Calculated properties

[r2SCAN meta-GGA] Pt6Cu5Sn (No. 71): permittivity at 633 nm (ε1) = -3.2, permittivity at 633 nm (ε2) = 18
[r2SCAN meta-GGA] AuIrS4 (No. 10): volume = 18.9 Å³/atom
[r2SCAN+rVV10] Ga2Se3 (No. 14): mean Bader charge (Ga) = 1.06 e, mean Bader charge (Se) = -0.70 e
[r2SCAN meta-GGA] CaZn12 (No. 139): shear modulus = 47.1 GPa, Young's modulus = 119 GPa, Poisson ratio = 0.26, density = 6.86 g/cm³, hydrostatic bulk modulus = 81.5 GPa, universal anisotropy index = 0.22